Within r2SCAN, BaSrRuO₄ (I4mm) is found to have a DOS within ~0.2 eV of E_F of 0.521 states/eV per atom. Within PBEsol, Pb2BiTaO6 (P4/mmm) (at 3 GPa) is found to have a DOS within ~0.2 eV of E_F of 0.173 states/eV per atom. Within revTPSS, Ti₃MoN₂ (Imm2) (under uniaxial strain of +1.5% in the [001] direction) is found to have a DOS within ~0.2 eV of E_F of 0.709 states/eV per atom. ZrNbCSi (R3m) was studied in vdW-DF-cx, where its DOS within ~0.2 eV of E_F equals 0.713 states/eV per atom and its ⟨v_F⟩ equals 3.177 10⁵ m/s. Within PBE+D3(BJ), Hf2TaS5Se (P3m1) (+3% uniaxial strain along [1-100], other dimensions held) is found to have a DOS within ~0.2 eV of E_F of 0.297 states/eV per atom, a strain energy of 7.987 meV per atom and a longitudinal stress in uniaxial tension (+) or compression (−) of 4.108 GPa. Within WC, CdIn₂SnO₆ (P6̄m2) is found to have a DOS within ~0.2 eV of E_F of 0.094 states/eV per atom. TaNbC₂ (R3̄m) (+1.5% biaxial strain parallel to (0001)) was studied in r²SCAN+D3(BJ), where its DOS within ~0.2 eV of E_F equals 0.332 states/eV per atom, its ⟨v_F⟩ equals 7.576 10⁵ m/s, its strain energy equals 10.02 meV per atom and its mean in-plane stress σ_∥ (positive = tensile) equals 9.300 GPa. CsAgF₃ (I4/mcm) was studied in MS2, where its DOS within ~0.2 eV of E_F equals 0.219 states/eV per atom. rhombohedral antimony (-1% biaxial strain parallel to (0001)) was studied in SCAN (remark: doubtful), where its DOS within ~0.2 eV of E_F equals 0.087 states/eV per atom. Within PBE+D4, SrCaCu₂Sb₂ (P3̄m1) (under uniaxial strain of -1% in the [0001] direction) (remark: doubtful) is found to have a DOS within ~0.2 eV of E_F of 0.063 states/eV per atom. Ga4C (P-43m) (at 4 GPa) was studied in LDA, where its DOS within ~0.2 eV of E_F equals 0.311 states/eV per atom. WSnSi (Cmcm) was studied in PBEsol (remark: doubtful), where its DOS within ~0.2 eV of E_F equals 0.143 states/eV per atom. CrAlC (R-3m) was studied in rev-vdW-DF2, where its DOS within ~0.2 eV of E_F equals 0.807 states/eV per atom. WMoGeSi₃ (Cm) (+3% biaxial strain parallel to (001)) was studied in revPBE, where its DOS within ~0.2 eV of E_F equals 0.164 states/eV per atom. LaMnZn2 (P4/mmm) was studied in PBEsol, where its DOS within ~0.2 eV of E_F equals 0.781 states/eV per atom, its ⟨v_F⟩ equals 3.628 10⁵ m/s, its spin polarization near the Fermi level equals -16.04 % and its maximum local spin moment equals 3.357 Bohr magnetons. moncheite (platinum ditelluride) (under uniaxial strain of +3% in the [0001] direction) was studied in r²SCAN+rVV10, where its DOS within ~0.2 eV of E_F equals 0.388 states/eV per atom, its ⟨v_F⟩ equals 5.274 10⁵ m/s, its strain energy equals 1.735 meV per atom and its longitudinal stress in uniaxial tension (+) or compression (−) equals 0.767 GPa. gallium bismuthide (R3̄m) was studied in PBEsol, where its DOS within ~0.2 eV of E_F equals 0.540 states/eV per atom. Nb₂FePt₃ (R3̄m) was studied in PBEsol (remark: not the ground state), where its DOS within ~0.2 eV of E_F equals 1.298 states/eV per atom, its spin polarization near the Fermi level equals -16.97 % and its maximum local spin moment equals 2.291 Bohr magnetons. RuIrNi (I4mm) was studied in WC, where its DOS within ~0.2 eV of E_F equals 1.315 states/eV per atom and its ⟨v_F⟩ equals 3.623 10⁵ m/s. Within PBE, Au₃Cu₂Ag₃ (P4̄m2) (+1.5% biaxial strain parallel to (001)) (remark: doubtful: the k-mesh, or the interpolation on it, may be too coarse) is found to have a DOS within ~0.2 eV of E_F of 0.307 states/eV per atom. Hf₃Se₄Te₂ (P3̄m1) was studied in LDA, where its DOS within ~0.2 eV of E_F equals 0.193 states/eV per atom. A sheet of WVS4 (-3% biaxial strain in its plane) was studied in PBE, where its DOS within ~0.2 eV of E_F equals 0.568 states/eV per atom, its strain energy equals 26.64 meV per atom and its avg. in-plane σ_2D (tension > 0) equals -4.977 N/m. ZrRu₃C (Pm3̄m) ([001]–[110] shear strain: +4.5%) was studied in optB88-vdW, where its DOS within ~0.2 eV of E_F equals 0.330 states/eV per atom, its strain energy equals 11.55 meV per atom and its shearing stress equals 5.948 GPa. V2InC (P63/mmc) (-3% biaxial strain in the (0001) plane) was studied in r2SCAN, where its DOS within ~0.2 eV of E_F equals 0.621 states/eV per atom, its strain energy equals 27.13 meV per atom and its mean in-plane stress σ_∥ (positive = tensile) equals -11.31 GPa.